r2SCAN gives the NaAlGe(001) surface (P4/nmm, tetragonal) (terminated by Na over Ge) a Δz of surface Na (positive away from the slab center) of -0.06 Å.

r2SCAN gives an isolated Pd impurity in LaNi2Al3 (Cmcm, orthorhombic) (remark: it replaces Ni) an E_sol at the solubility limit of 0.21 eV and a solute relaxation volume of 6.6 Å³ per solute atom.

r²SCAN+rVV10 predicts that SnSO4 (P-1) has an ionisation energy of the monolayer of 6.88 eV, a χ (monolayer) of 1.84 eV, a layer thickness between outermost atomic planes of 3.37 Å, an interlayer d-spacing of the bulk of 5.22 Å and a closest interlayer contact distance of 2.92 Å.

r²SCAN with HSE06 band edges gives a lithium vacancy defect (Vac_Li) in LiPrO2 (P21/c, monoclinic) (remark: further charges may be stable) a zero-phonon line (ZPL) for electron capture at q = 0 of 4.19 eV, a Franck–Condon relaxation energy on electron trapping by the 0 charge state of 1.04 eV, an average phonon energy ⟨ħω⟩ for electron trapping at a defect of charge 0 of 44 meV, a lower bound on the HR factor for electron capture at charge 0 of 23.7, a configuration-coordinate crossing-point barrier for electron capture by the 0 charge state of 2.39 eV and a luminescence peak if a centre of charge 0 captures an electron radiatively of 3.15 eV.

HSE06 gives F on Se's site in Ag2Ga2SeS3 (C2) a (1+/1-) defect level above the top of the valence band of 1.71 eV and a (1+/1-) defect level below the bottom of the conduction band of 0.32 eV.

r2SCAN predicts that the (110) surface of Ti13S24 (P-1) (ending in 12 S over 12 Ti) has an E_vac − EF of 5.71 eV.

r2SCAN predicts that the (001) surface of W3Mo (P2/m) (ending in W over W and W) has an E_vac − EF of 4.35 eV.

HSE06 predicts that the MgZn3Se4(102) surface (I-42m, tetragonal) (terminated by MgZn3Se4 over MgZn3Se4, from the bulk band edges) has an electron affinity (EA) of 3.78 eV.

r²SCAN with HSE06 band edges gives an oxygen vacancy defect (Vac_O) in Mg2(SeO3)F2 (Pnma, orthorhombic) (4c site (0.16, 0.25, 0.1), most favorable growth conditions for this defect) (remark: further charges may be stable) a formation energy with the Fermi level at midgap of 2.17 eV.

HSE06 gives the (100) surface of AgAsS (Pnma) (ending in Ag over S, from the bulk band edges) an electron affinity (EA) of 4.40 eV.

r²SCAN+rVV10 predicts that the HgCdTe2(10-1) surface (Cm, monoclinic) (terminated by HgCdTe2 over HgCdTe2, from the bulk band edges) has an electron affinity (EA) of 4.95 eV.

r2SCAN predicts that a pair made of a carbon interstitial and a carbon interstitial (C_i–C_i) in cubic diamond (carbon) has a (1+/0) defect level above the top of the valence band of -0.07 eV and a (0/1-) defect level above the top of the valence band of 4.08 eV.

PBE0 predicts that C on O's site next to Hf on Zr's site in monoclinic ZrO2 (P21/c) has a (4+/3+) defect level above the top of the valence band of 2.99 eV, a (3+/1+) defect level above the top of the valence band of 3.32 eV and a (1+/2-) defect level above the top of the valence band of 3.35 eV.

r2SCAN predicts that stannite-type Cu2FeGeSe4 has a magnetic moment per atom of 0.00 μB/atom.

r²SCAN+rVV10 gives a random alloy of Cd0.75Pb0.25Se (P63mc) (remark: The cell didn't keep the structure that is given, since its atoms moved up to 1.0 Å from their sites, so its values are those of a distorted form) a cell volume per atom of 29.7 Å3/atom.

r2SCAN gives hole self-trapping in scheelite-type lanthanum orthoarsenate an energy gain upon self-trapping of 0.72 eV, a level energy relative to the VBM (E − E_VBM) of 2.02 eV and a lattice deformation energy of 1.30 eV.

r2SCAN predicts that the Ge(TeO3)2(001) surface (P21/c, monoclinic) (terminated by O over Te, from the bulk band edges) has an ionization potential (IP) of 7.54 eV.

r2SCAN gives a pair made of lanthanum-site strontium and an oxygen vacancy defect (Sr_La–Vac_O) in hexagonal lanthanum sesquioxide (P-3m1, trigonal) a (1+/0) defect level above the top of the valence band of 3.17 eV, a (0/1-) defect level above the top of the valence band of 3.69 eV and a (1-/3-) defect level above the top of the valence band of 4.32 eV.

r²SCAN+rVV10 with HSE06 band edges predicts that antisite tellurium on the scandium sublattice (Te_Sc) in ScVTe2O8 (P21/c, monoclinic) has a (3+/1+) defect level above the top of the valence band of 1.69 eV, a (3+/1+) defect level below the bottom of the conduction band of 2.31 eV, a (1+/0) defect level above the top of the valence band of 2.98 eV and a (1+/0) defect level below the bottom of the conduction band of 1.02 eV.

r²SCAN+U gives the Ni2Ge3O8(001) surface (C2/m, monoclinic) (terminated by half a plane of Ge over O) a calculated Eg(surface) of 2.92 eV.

r2SCAN gives the (105) surface of Ag3Ga2AlSe6 (I-4) (ending in Ag over Se, Ag, GaSe, Se, GaSe, Ag, Se, Ag and AlSe, from the bulk band edges) an ionization potential (IP) of 5.68 eV.

r²SCAN+rVV10 with HSE06 band edges gives antisite germanium on the lanthanum sublattice (Ge_La) in La3CuGeSe7 (P63, hexagonal) (at the defect's most favorable μ limit) (remark: further charges may be stable) a formation energy with the Fermi level at midgap of 0.73 eV.

HSE06 predicts that a pair made of antisite silicon on the nitrogen sublattice and interstitial oxygen (Si_N–O_i) in β-trisilicon tetranitride (remark: Si_N–O_i(+1) can rearrange into a lower defect; the host may rearrange around Si_N–O_i(+1); Si_N–O_i can rearrange into a lower defect) has a binding energy Eb (Si_N• + O_i× -> (Si_N–O_i)•, energy cost of separating the pair) of 2.87 eV.

HSE06 on a learned potential's paths gives zinc vacancy migration in brannerite-type zinc metavanadate (ion charge: 2, path: the easiest) an activation energy for migration of 0.69 eV.

r²SCAN+rVV10 gives the C18H12Lu2O14(110) surface (P-1, triclinic) (terminated by half a plane of H2O2 over H, half a plane of H2O2 and 2 C) an offset of occupied surface levels above the VB edge of 0.86 eV and a mean of the two principal surface stresses (tension positive) of 0.4 N/m.

DD-RSH-CAM gives an oxygen interstitial (O_i) in CaH2P2O7 (calcium dihydrogen pyrophosphate) (C2/c, monoclinic) a (1-/2-) defect level above the top of the valence band of 5.07 eV and a (1-/2-) defect level below the bottom of the conduction band of 5.62 eV.

HSE06 predicts that a pair made of hafnium-site indium and interstitial copper (In_Hf–Cu_i) in monoclinic hafnium(IV) oxide (P21/c, monoclinic) (remark: the host may rearrange around In_Hf–Cu_i(-3); some electrons of In_Hf–Cu_i(-3) may be the host's own; a lower state of In_Hf–Cu_i(-3) may be missing) has a binding energy Eb (Fermi energy at the conduction band edge, energy cost of separating the pair) of 0.49 eV.

r²SCAN+rVV10 predicts that the (100) surface of C17H9Cl2NO3Pb (P-1) (ending in Cl over H) has a Δz of surface Cl (positive away from the slab center) of -0.68 Å.

r²SCAN+rVV10 gives the NaCl-type yttrium monobismuthide(100) surface (terminated by YBi over YBi) a surface energy σ of 0.69 J m-2.

r²SCAN+rVV10 predicts that the (10-11) surface of SrBi2SnS6 (R3) (ending in half a plane of S over Bi, S and S) has an E_vac − EF of 5.64 eV.

r²SCAN+rVV10 gives Te2SeO7 (Pmn21) an ionisation energy of the monolayer of 8.49 eV, a χ (monolayer) of 4.76 eV, a layer thickness between outermost atomic planes of 9.52 Å, an interlayer d-spacing of the bulk of 7.37 Å and a closest interlayer contact distance of 2.81 Å.

r²SCAN+U predicts that the trirutile cobalt(II) antimonate(001) surface (terminated by half a plane of CoO2 over SbO2) has a Co magnetic moment (topmost sites, within atomic spheres) of 2.42 Bohr magnetons.